DFT results

| compound | case | functional | remark | result |
|---|---|---|---|---|
| the reaction RuH2(PF3)* → RuH2* + PF3* on Ru/Si-terminated CsCl-type RuSi(110) | - | RPBE//rev-vdW-DF2 | no saddle was found on the path | maximum energy along the proposed reaction path, relative to the adsorbed reactant 0.78 eV |
| clean cubic TaN(100) in a distorted geometry | surface Ta atom (bonded to 5 N, and to Si of the adsorbate; 0.6 Å below the adsorbate-free surface's top heavy atom) beside reacted SiMe3Cl (split into C3H9Si (on Ta) and Cl (on Ta)), θ = 0.65 nm⁻² | r2SCAN ΔSCF on r2SCAN+rVV10 geometries | its lab check passed, but had no case like this; the thin slab distorts; the surface is metastable, as it has a lower form; the slab is probably too thin, so it may be 0.4 eV off; its calibration, in a metal, may not carry over; other products may be lower | Ta 4f7/2 BE (vs. EF, one-point calibration to experiment) 23.69 eV |